a-InGaZnO4 cooled at a rate of 270 × 10¹² K/s, O atom (neighbours Ga at 1.87 Å (which has 4 O), In at 2.07 Å (5 O), In at 2.14 Å (5 O); 2.31 Å from the defect) at an O vacancy holding one H (charge +1; as H on metal; the missing O was bonded to 2 In and 1 Ga; nearest metals Ga at 1.9 Å, In at 2.1 Å, In at 2.5 Å, Ga at 3.5 Å and In at 3.5 Å) by HSE06 on r2SCAN geometries (remark: such values missed their lab check; a learned potential made the glass) -> ¹⁷O QCC (C_Q) 5.44 MHz, quadrupole asymmetry parameter η 0.22
chlorine on the Co sublattice at the Σ11 (113)[1-10] symmetric tilt grain boundary in fluorite CoSi2, with 1.07 solute atoms per square nanometre by r2SCAN + Landauer transport (remark: this method missed its lab check on pure metals' clean boundaries) -> added area-specific resistance vs. the undoped boundary 0.24 fΩ m², ASR (area-specific resistance) 2.21 fΩ m², average probability of electron reflection 63.9 %, G/A (Landauer) 0.2893 ×10¹⁵ S/m²
zinc-blende InAs (F-43m), Si on As's site, charge -1 by GGA-PBEsol (remark: the host's gap nearly or wholly closes in this functional) -> direction-independent on-site spring constant k of silicon 10.2 eV/Å²
Mo2N (I41/amd), Ni on N's site by r²SCAN -> Bader charge on Ni -0.85 e, atomic magnetic moment of nickel 0.0 μ_B, relaxation volume 10.2 Å^3, shortest nickel-molybdenum distance 2.20 Å, shortest nickel-nitrogen distance 2.82 Å
amorphous HfO2 with 6.7 OH per nm², Cl atom (in Cl4MoO; bonded to Mo, and to Hf of the surface) of reacted MoOCl4 (split into Cl3MoO (on O) and Cl (on Hf)), coverage 0.84 per nm² by r2SCAN on r2SCAN+rVV10 geometries (remark: one small patch, and a learned potential made the glass; other products may be lower) -> Q_Bader of Cl (ground state) -0.70 e, Bader charge of Cl with the core hole (hole charge included) 0.03 e, extra electrons in the adsorbate's Bader volumes with the core hole relative to the ground state (overestimate of charge transfer) 0.16
hydrolysis of the Si-Si bond in SiH(SiH3)(OH)-SiH3 (a cluster model of silicon) in aqueous solution, 3 additional explicit water molecules, pure water, associative mechanism by r2SCAN-D4/SMD//B3LYP-D4 (remark: this method missed its lab check; the change with temperature is unreliable) -> log10(k_Eyring/s⁻¹) per bond at 80 °C in pure water -3.2, log10(k_Eyring/s⁻¹) per bond at 160 °C in pure water -1.8
the reaction CH3C(CH2)NC(CH3)NC(CH2)CH3* → CH3C(CH2)NC(CH3)NCCH3* + CH2* on Ni-terminated δ-Ni2Si(100) (axes b < a < c) by optB88-vdW//rev-vdW-DF2 (remark: not checked against measurements) -> reaction energy with each species adsorbed separately 1.23 eV
hydrolytic cleavage of the silicon–oxygen bond of the SiO2 model compound Si(OSiH3)(OH)F-OSiH3 facilitated by aqueous H3PO4, explicit solvation by 3 further H2O, 1 mol dm⁻³ etchant, by an associative mechanism by B3LYP-D4/C-PCM (remark: this method missed its lab check) -> rise in G at 25 °C evaluated between the same two points as the ωB97M-V barrier 59.0 kJ mol⁻¹
TiN (titanium nitride) (Fm-3m), Cl_i defect, most stable configuration, Cl on the site of a displaced N atom, 6 Ti and 6 N neighboring Cl, host N left off lattice positions by r²SCAN -> shortest chlorine-titanium distance 2.32 Å, shortest chlorine-nitrogen distance 2.35 Å, Cl offset from the closest perfect-lattice N position (a vacancy) 0.10 Å
(0001) surface of β-Si3N4 covered with NH2 (6.0 nm⁻²) and NH (6.0 nm⁻²), reaction N-SiH2(NEt2)* + N → N-SiH(NEt2)* + NH (hydrogen abstraction by a radical; following N-H* + SiH2(NEt2)2 → N-SiH2(NEt2)* + HNEt2; the grafted Si is bonded to one NH of the surface), 1.50 nm² supercell by r2SCAN+rVV10 (remark: not checked against measurements; no other adsorption site was searched) -> adsorption energy prior to reaction (negative values indicate binding) -0.11 eV
the reaction RhH(PF3)4(g) + 23/2 CH3CH(CH3)OH(g) → Rh(s) + 23/2 CH3C(CH3)O(g) + 4 PH3(g) + 12 HF(g) by ωB97M(2) with measured sublimation enthalpies (remark: the same calculation in ωB97M-V missed its lab check) -> enthalpy of reaction at 298 K 14.78 eV
β-LiPb by TASK (remark: not checked against measurements; the lattice has imaginary phonons at 295 K in one or more functionals) -> SF, summed over both spins 37.1 Å⁻², average Fermi velocity 17.1 ×10⁵ m/s, N(EF) 0.300 states/(eV atom)
clean (010) face of orthorhombic NiSi (Pnma, shortest axis b), O atom (bonded to Mo, and to Si of the surface) of intact adsorbed MoOCl4, adsorbate coverage of 0.89 per nm² by r2SCAN ΔSCF on r2SCAN+rVV10 geometries (remark: not checked against measurements; the thin slab distorts; the surface is metastable, as it has a lower form; at best metastable, as a reacted form is lower) -> ΔBE(O 1s) vs. O bonded to Mo in MoOCl4(g) (adsorbate-free surface work function Φ added) -3.83 eV, O 1s binding-energy shift excluding final-state relaxation, relative to O bound to Mo in gaseous MoOCl4 and aligned to the vacuum level by adding the adsorbate-free work function -1.64 eV, O 1s BE shift due to final-state effects, referenced to O bound to Mo in MoOCl4 vapor (WF of the adsorbate-free surface added to the BE) -2.19 eV
bare Co(0001), reaction [C4H9S]* + Ru(EtCp)2 → EtCp* + [C4H9S]Ru(EtCp) (Ru(EtCp)2 = bis(ethylcyclopentadienyl)ruthenium) at a full inhibitor layer of butanethiol (bound by BuSH → C4H9S* + ½ H2; 6.1 per nm²), less one molecule per cell,, 1.47 nm² cell, gas at 10 Pa by transition-state theory on rev-vdW-DF2//r2SCAN+rVV10 (remark: not checked against measurements; a structure isn't fully relaxed; an inhibitor lifts off the surface, over an unknown barrier; from a constrained structure, not a true saddle; the final products' energy is unknown; with estimated vibrations) -> log10 of the net rate per site in s⁻¹ at 150 °C, ignoring competing reactions -41.6, log10 of the net rate per site in s⁻¹ at 250 °C, ignoring competing reactions -33.9, log10 of the net rate per site in s⁻¹ at 350 °C, ignoring competing reactions -28.6
an O vacancy in amorphous In-Zn oxide (In:Zn = 2:1), mean over O sites bonded to 2 In + 2 Zn by r²SCAN (remark: a learned potential made the glass; not checked against measurements) -> relative energy with respect to the average oxygen site, charge +2 0.03 eV
amorphous In-Zn oxide (In:Zn = 1:1), In atom (bonded to 5 O and 1 H; to 5 O without the defect; 2.36 Å from the defect) at an O vacancy holding one H (charge +1; as H on metal; the missing O was bonded to 4 In; nearest metals In at 2.1 Å, In at 2.2 Å, In at 2.2 Å, In at 2.4 Å and Zn at 3.5 Å) by LAK on r2SCAN geometries (remark: such values missed their lab check, which had only other elements; a learned potential made the glass) -> QCC C_Q for In-115 158 MHz
a-In–Ga–Zn–O with cation ratio In:Ga:Zn = 4:2:3, O atom (bonded to 3 In; 3.92 Å from the defect) at an O vacancy holding one H (charge +1; as H on metal; the missing O was bonded to 3 In; nearest metals In at 2.0 Å, In at 2.2 Å, In at 2.2 Å, Ga at 3.0 Å and Zn at 3.1 Å) by r²SCAN (remark: such values missed their lab check; a learned potential made the glass) -> ¹⁷O QCC (C_Q) 6.19 MHz, quadrupole asymmetry parameter η 0.28
Si on the Ti sublattice at the (101) twin in C54 TiSi2, 1.24 solute atoms per nm², with a the shortest axis and c the longest by RPBE (remark: not checked against measurements) -> most-stable-site segregation energy, bulk TiSi2 same-site reference, negative when bound -0.52 eV
4H-silicon carbide, Co_Si defect, at the h site of Si, total magnetic moment 4 μ_B for q = -1 and 3 μ_B for q = -2 by DD-r2SCAN (remark: the spin is unsure) -> E(-1/-2) - E_VBM 2.03 eV, E_CBM - E(-1/-2) 1.48 eV
substitutional N on the O site in amorphous In-Zn-O (In:Zn = 1:5), mean for 3 sites with 1 indium and 3 zinc next to the defect anion, Fermi level at the bottom of the conduction band, ½N2 and ½O2 as references by HSE (remark: a learned potential made the glass; not checked against measurements, and a related check on crystals missed) -> defect formation energy, q = -1 3.95 eV
bare AlN(10-10) surface, C atom (bonded to 2 H, O and C) of intact adsorbed EtOH, adsorbate coverage of 1.08 per nm² by r2SCAN ΔSCF on r2SCAN+rVV10 geometries (remark: not checked against measurements; at best metastable, as a reacted form is lower) -> core-level C 1s binding-energy shift (relative to C bonded to 2 H, O and C in gaseous EtOH) 0.00 eV, initial-state part of the C 1s shift (relative to C bonded to 2 H, O and C in gaseous EtOH) 1.50 eV, final-state (screening) part of the C 1s shift (relative to C bonded to 2 H, O and C in gaseous EtOH) -1.50 eV
single gas-phase pair of neutral He and La atoms, lowest-energy electronic state found by scalar-relativistic r2SCAN -> energy of the highest occupied orbital at an internuclear distance of 0.8 Å -3.16 eV, energy of the highest occupied orbital at an internuclear distance of 0.9 Å -3.24 eV, energy of the highest occupied orbital at an internuclear distance of 1 Å -3.25 eV, energy of the highest occupied orbital at an internuclear distance of 1.1 Å -3.23 eV, energy of the highest occupied orbital at an internuclear distance of 1.2 Å -3.19 eV, energy of the highest occupied orbital at an internuclear distance of 1.3 Å -3.14 eV
the gas-phase reaction Hf(CH3O)3Cp + SiH(OSiH3)3 → Hf(Si(OSiH3)3)(CH3O)2Cp + CH3OH, second reactant: a molecular model of a hydride; surface modeled: silica by ωB97X-D3(BJ) -> distance between the newly bonded Hf and Si atoms in the first product 2.69 Å, MBO of the newly formed Hf–Si bond in product 1 0.89, Hirshfeld charge q(Hf) in the first product 0.59 e, r(H–O) for the bond formed in the second product 0.96 Å, Mayer bond order of the second product's new hydrogen–oxygen bond 0.98
amorphous TiO2 with 4.1 OH per 100 Å² of surface, MoCl5 adsorbed on a full inhibitor layer of acetylacetone (enol) (bound by Hacac + OH* → C5H7O2* + H2O; 2.0 per nm²), 1.46 nm² supercell, gas pressure 10 Pa by transition-state theory on HSE06-D3(BJ)//r2SCAN+rVV10 (remark: not checked against measurements; one patch of a glass that a learned potential made; with estimated vibrations) -> log10 of the equilibrium fractional coverage by the intact molecule at 400 °C, ignoring reactions -5.0